DFT results

| formula | symmetry | case | theory | remark | result | expt. |
|---|---|---|---|---|---|---|
| Ti4Ag3 | I4/mmm, tetragonal | Hf-on-Ti substitution (site 1 of 2), 1 in 20 | vdW-DF-cx | - | N(E) within ~0.4 eV of EF 0.668 states/eV per atom | - |
| CoNiCu4 | Cm | - | PBEsol | - | lowest optical-branch frequency at the BZ center (negative for an imaginary mode) 113.0 cm-1 | - |
| ZrNiCuAl (11-20) | P-6m2, hexagonal | 8.3 Å film | optPBE-vdW | - | work function 4.37 eV | - |
| CsRbHg3Sn2S8 | P1 | - | LDA | doubtful: it includes the strain energy of another functional's geometry | formation enthalpy -0.61 eV per atom | - |
| ScAlO3 perovskite | Pnma | Ba substituting for Sc, 1 in 8 | r2SCAN+D3(BJ)-ATM | - | total spin magnetic moment of the cell 1 Bohr magnetons; largest local spin magnetic moment μ_spin 0.235 Bohr magnetons | - |
| Ti6C5F | C2/m | N substituting for C (site 2 of 3), 1 in 20 | r2SCAN | - | N(E) within ~0.4 eV of EF 0.318 states/eV per atom | - |
| Pt2CuAl | P4/mmm, tetragonal | Cd-on-Al substitution, 1 in 8 | HSE06 | - | N(E) within ~0.4 eV of EF 0.179 states/eV per atom | - |
| Hf5In | P4/mmm, tetragonal | - | r2SCAN | - | formation enthalpy -0.07 eV per atom | - |
| In3Se2S2 (001) | C2/m, monoclinic | 19.9 Å film | PBEsol+D3(BJ) | - | N(E) within ~0.2 eV of EF 0.211 states/eV per atom | - |
| MgCoAs (110) | Pnma, orthorhombic | 5.0 Å film | PBEsol | - | surface energy γ 1.41 J m⁻² | - |
| ordered MgSn0.5Ge0.5O3 | C2/m, monoclinic | - | r2SCAN | - | electron effective mass 0.29 mₑ | - |
| hcp metallic silver | - | Na substitutional, 1 in 36 | PBEsol | - | substitution energy E_sub 0.15 eV | - |
| Zr2PtSi2 | P4/mbm, tetragonal | - | r2SCAN+SOC | - | N(E) within ~0.4 eV of EF 0.406 states/eV per atom | - |
| IrCo3 | P-6m2, hexagonal | - | HSE06 | - | calculated electronic band gap 0.00 eV | - |
| CaPd2Sn | P63/mmc | neutral Ca interstitial, 32-atom cell, from the pure elements | PBEsol | - | defect formation enthalpy ΔHf 0.23 eV | - |
| Ru3IrCo3 | P3m1, trigonal | - | LDA | - | N(E) within ~0.4 eV of EF 1.149 states/eV per atom; DOS spin polarization near EF -8.70 %; largest local spin magnetic moment μ_spin 1.620 Bohr magnetons | - |
| Nb5W4Al | P4/mmm | - | BEEF-vdW | - | N(E) within ~0.2 eV of EF 0.489 states/eV per atom | - |
| coloradoite (mercury(II) telluride) | - | Sb-on-Hg substitution, 6.25% Sb | r2SCAN | - | calculated width of the largest electronic gap close to EF 0.285 eV; calculated HOMO-LUMO gap 0.000 eV | undoped HgTe (F-43m): band gap 0.0 eV (300 K) |
| Mg2Nb2O7 (110) | C2/m, monoclinic | 5.2 Å film | PET-MAD-S 1.6 (machine-learned potential) | - | surface energy γ 0.86 J m⁻² | - |
| SrSn2Se3 | C2/m, monoclinic | In-on-Sn substitution, 1 in 10 | HSE06 | - | calculated width of the largest electronic gap close to EF 0.758 eV; calculated HOMO-LUMO gap 0.000 eV | - |
| In2Ga2N3As | P3m1, trigonal | - | r2SCAN | - | cell volume per atom 16.1 Å^3/atom | - |
| ordered CaRu2BSn1.5Si0.5 | I4mm, tetragonal | - | BEEF-vdW | - | calculated electronic band gap 0.00 eV | - |
| ordered In1.5Ga1.5S4 | Imm2, orthorhombic | neutral missing Ga atom (6-fold site), 28-atom cell | PBEsol | - | N(E) within ~0.4 eV of EF 0.108 states/eV per atom | - |
| aluminum orthoarsenate (AlAsO4) | Cmmm, orthorhombic | (100)-oriented surface, 9.0 Å film | r2SCAN | - | work function 7.79 eV | - |
| In3N2P | P3m1, trigonal | - | HSE12s | - | N(E) within ~0.4 eV of EF 0.052 states/eV per atom | - |
| TiCo2Al2 | - | thin film exposing the (100) face, about 11 Å thick, with Ru for the outermost Al | EV93 | - | N(E) within ~0.2 eV of EF 0.864 states/eV per atom; DOS spin polarization near EF -10.83 %; largest local spin magnetic moment μ_spin 1.473 Bohr magnetons | - |
| ZrMnFeP2 | I-4m2, tetragonal | Sc-on-Zr substitution, 1 in 5 | r2SCAN | - | substitution energy E_sub -0.29 eV | - |
| Mg3Au12In | P4/mmm, tetragonal | neutral missing Mg atom (site 2 of 2), 32-atom cell | PBEsol | - | N(E) within ~0.4 eV of EF 0.321 states/eV per atom | - |
| Rh3Sn4 | R-3m, rhombohedral | Co-on-Rh substitution (next to 2 Rh and 6 Sn), 1 in 12 | r2SCAN | - | lattice parameter a 4.108 Å; c-axis length 28.65 Å; average nearest-neighbor distance at the 8-coordinate dopant site 2.669 Å; change in cell volume per atom -0.733 % | - |
| TaWN | P31m, trigonal | - | r2SCAN | - | formation enthalpy -0.55 eV per atom | - |
| LaPdGa | P-6m2, hexagonal | Al-on-Ga substitution, 1 in 12 | r2SCAN | - | lattice parameter a 4.470 Å; c-axis length 4.001 Å; average nearest-neighbor distance at the 3-coordinate dopant site 2.551 Å; change in cell volume per atom 0.176 % | - |
| KMnF4 | P21/c | (010) surface, 3.8 Å film | PBEsol+U | - | ionization potential (IP) 7.23 eV | - |